Computed values

PBE predicts that Al4GaSb5 (#160) has a volume of 30.2 Å³ per atom.

AM05 gives GeTe (#216) (remark: doubtful: it includes the strain energy of another functional's geometry) an energy relative to the R3m structure of 279.3 meV/atom.

r²SCAN gives Sn2GeSiO8 (#65) a hole mass (harmonic mean over directions) of 1.407 m_e.

MACE-MPA-0 (machine-learned potential) gives Nb2V4N3 (#12) a lowest optical phonon at the zone centre (negative if imaginary) of 115.3 cm⁻¹.

PBEsol predicts that Mg2SSe (#160) has a mean electron mass of 0.22 electron masses.

PBE gives VAs (#194) a resistivity times mean free path, ρλ (along c) of 17.26 10⁻¹⁶ Ω m².

rigid-ion Morse (force field) predicts that ZnSiO3 (R32) (-3% uniaxial strain along [0001], other dimensions held) has an energy relative to the unstrained cell of 12.33 meV/atom and a uniaxial stress, positive in tension of -14.98 GPa.

Experiment gives RuO2 (P42/mnm) a density of 7 g/cm³ and a = 4.491, c = 3.106 Å (tetragonal). PBEsol gives RuO2 (P42/mnm) a density of 7.191 g/cm³, a mean distance to the nearest neighbour of 1.931 Å, a lattice constant a of 4.461 Å, a lattice constant c of 3.088 Å and a mean distance from the Ru site to its 6 nearest neighbours of 1.957 Å.

SevenNet-0+D3(BJ) (machine-learned potential) predicts that Ga3InTe4 (#156) has a volume of 31.2 Å³ per atom.

rVV10 predicts that ReMg3H7 (#194) (remark: doubtful: it includes the strain energy of another functional's geometry) has an energy of formation of -0.26 eV per atom.

PBEsol gives MoTiN2O2 (#12) (biaxial ε_∥ = +1%, (010) plane) (remark: doubtful) a hole mass (harmonic mean over directions) of 1.927 m_e.

GLLB-SC gives ZrSiC2 (#186) (biaxial ε_∥ = -0.75%, (0001) plane) a hole mass (harmonic mean over directions) of 0.788 m_e.

LDA gives Al3Cu3Ru4 (#12) (biaxial ε_∥ = +1.5%, (001) plane) a theoretical band gap of 0.00 eV.

PET-OMat-S (machine-learned potential) predicts that BiZr3N (#63) (remark: without LO-TO splitting) has a top optical phonon of 515 cm⁻¹.

PBE predicts that AlScYN3 (#156) (+1.6% axial strain in the [1-100] direction) (remark: doubtful) has a mean electron mass of 0.29 electron masses.

MACE-MPA-0 (machine-learned potential) gives Zr3MoC4 (C2/m) (+4.5% uniaxial strain along [001]) an energy relative to the unstrained cell of 29.43 meV/atom and a uniaxial stress, positive in tension of 16.14 GPa.